Simulation summary

We ran r2SCAN meta-GGA on Rb2TlSn3F9 [Pm, #6] and found that its crystallographic density Dx is 4.58 g/cm^3 and its E_coh is 3.93 eV atom⁻¹.
Experiment gives ZrNI (FeOCl type, Pmmn) a density of 5.31 g/cm³ (X-ray density, X-ray powder diffraction). We ran r2SCAN+rVV10 on ZrNI [P21/c] and found that its crystallographic density Dx is 5.27 g/cm^3, its E_compound − E_competing phases is -131 meV atom⁻¹ and its E_coh is 5.75 eV atom⁻¹.
When PaO2Br [Cmcm, #63] is calculated with r2SCAN meta-GGA, the crystallographic density Dx is 6.43 g/cm^3, the E_compound − E_competing phases is -57 meV atom⁻¹ and the E_coh is 6.61 eV atom⁻¹.
When BaTeO3 [R3m] is calculated with r2SCAN meta-GGA, the crystallographic density Dx is 5.90 g/cm^3, the E_compound − E_competing phases is 111 meV atom⁻¹ and the E_coh is 4.55 eV atom⁻¹.